Calculated properties

| Compound | Space group | Theory | Elastic constant C44 [GPa] | Voigt-Reuss-Hill Poisson ratio ν_VRH | Polycrystalline P-wave velocity [km s⁻¹] | Transverse sound velocity vt of the polycrystalline aggregate [km s⁻¹] | Debye characteristic temperature from elastic data [K] |
|---|---|---|---|---|---|---|---|
| As4BeGe2Zn | I-42m | PET-MAD-S 1.6 (machine-learned potential) | 58.07 | 0.225 | 5.024 | 2.994 | 356.4 |
| intermetallic Sc3Pd2Cu | P4/mmm | SevenNet-l3i5 (machine-learned potential) | 22.36 | 0.397 | 4.610 | 1.906 | 245.7 |
| intermetallic Ti3Ir2NiGa3 | P-62m | MACE-MPA-0 (machine-learned potential) | 76.40 | 0.307 | 4.831 | 2.549 | 345.9 |
| magnesium beryllium zinc telluride (MgBeZnTe3) | P3m1 | MACE-MPA-0 (machine-learned potential) | 14.80 | 0.328 | 4.078 | 2.062 | 224.6 |
| Mn2Fe2Co3 | I4/mmm | MEAM (force field) | 117.6 | 0.327 | 5.766 | 2.924 | 430.5 |
| intermetallic Zr3NiCu2Al3 | P-62m | SevenNet-l3i5 (machine-learned potential) | 48.90 | 0.387 | 5.087 | 2.184 | 288.3 |
| barium gallium aluminum sulfide (BaGaAlS4) | P4/nbm | PBEsol | 16.80 | 0.270 | 4.191 | 2.352 | 266.9 |
| WRuNi2 | I4/mmm | MACE-MPA-0 (machine-learned potential) | 158.1 | 0.333 | 5.686 | 2.843 | 406.7 |